Computed values

When gaseous Ir(OH)4F2 is calculated with PBE0-D3(BJ)//ωB97X-D3(BJ) (remark: strong spin-orbit coupling is left out), the doublet–quartet energy difference E(doublet) − E(quartet) is 16.4 kJ mol⁻¹.